Calculated properties

one O2 molecule on unsupported monolayer h-BN containing a four-vacancy cluster (one N site and its three first neighbors) with substitutional O at its 6 edge sites (in the physisorbed state) was studied in RPBE-D3(0) on r2SCAN+rVV10 geometries, where its total spin magnetic moment equals 2 μ_B. Within rev-vdW-DF2, Si2H6 adsorbed on Mo(321) (remark: some starts fell apart, so it may be short-lived) is found to have a d(Si_ads–Mo_surf), shortest of 2.49 angstrom, a d(H_ads–Mo_surf), shortest of 1.82 angstrom, a maximum Si-H bond length within the adsorbate of 1.77 angstrom and an internal Si-Si bond length of the adsorbate of 2.54 angstrom. Within LAK on r2SCAN geometries, an O atom (neighbours Ga at 1.82 Å (which has 4 O), Ga at 1.85 Å (3 O), Zn at 1.97 Å (4 O); 3.39 Å from the defect) at an O vacancy (charge +1; the missing O was bonded to 2 Ga and 1 Zn; nearest metals Ga at 1.9 Å, Zn at 2.6 Å, Ga at 2.9 Å, Zn at 3.1 Å and Zn at 3.2 Å) in amorphous InGaZnO_x (In/Ga/Zn molar ratio 1/1/2) (remark: not checked against measurements; a learned potential made the glass; this form is never the stable one in HSE06) is found to have a one-third of the trace of the ¹⁷O hyperfine tensor of -69.3 MHz, a principal ¹⁷O hyperfine coupling constant of smallest magnitude of -58.0 MHz, an intermediate-magnitude principal value of the ¹⁷O hyperfine tensor of -58.2 MHz and a principal value of A(¹⁷O) with the largest magnitude of -91.8 MHz. the Zr adatom on Al-terminated D023 Al3Zr(110) (unreconstructed surface, lowest-energy termination) was studied in r2SCAN (remark: this method missed its lab check on pure metals' adatoms; its lowest form is Zr on Al's site plus Al adatom; uses lower magnetic states in which it wasn't relaxed), where its Em∥, migration barrier in the [-110] direction equals 1.14 eV, its E_f + Em, diffusion ∥ [-110], stoichiometric, 300 °C equals 2.66 eV and its ETS − E(lowest metastable state) on the migration path along [-110] equals 1.00 eV. Within rev-vdW-DF2//r2SCAN+rVV10, the reaction Hf(NEtMe)4 → Hf(NEtMe)3* + NEtMe* (dissociative adsorption) on uncovered monoclinic HfO2(-111) (slab model with a 1.31 nm² lateral cell) (remark: r2SCAN+rVV10 missed its lab check on barriers; a higher saddle may lie on the way; a lower path may exist; a more strongly bound state lies off this path; crowded by its periodic images; the saddle covers only a later part of the step) is found to have a ΔE‡ (from the adsorbed state) of 0.66 eV and an overall activation energy, largest rise from any state to a later one of 0.66 eV. Within LAK + Landauer transport, F at an interstitial site of the Σ9(221)[1-10] STGB in NiAl with the CsCl structure (solute coverage of 1.35 nm⁻²) (remark: the same calculation in r2SCAN missed its lab check on pure metals' clean boundaries; a lower structure may exist; may not be converged) is found to have a ΔRA relative to the clean boundary of 0.12 fΩ m², a resistance–area product (RA) of 1.30 fΩ m², a mean reflection coefficient for electrons of 57.9 % and an areal Landauer conductance of 0.4453 ×10¹⁵ S/m². Within HSE06 on r2SCAN geometries, an O atom (bonded to 2 Ga and 1 Zn; 3.43 Å from the defect) at an O vacancy (charge 0; the missing O was bonded to 2 In, 1 Ga and 1 Zn; nearest metals Ga at 2.0 Å, Zn at 2.5 Å, In at 2.6 Å, In at 2.9 Å and Zn at 3.3 Å) in a-InGaZnO4 at a low density of 4.75 g/cm³ (remark: such values missed their lab check; a learned potential made the glass) is found to have a ¹⁷O quadrupolar coupling constant C_Q of 4.48 MHz. Within optB88-vdW//rev-vdW-DF2, the reaction SiI2OC(CH3)(CHC(CH3)(O))* → SiIOC(CH3)(CHC(CH3)(O))* + I* on Ni/Si-terminated NiSi(111) (remark: not checked against measurements) is found to have a reaction energy relative to isolated adsorbed species, without coadsorbate interactions of -0.48 eV.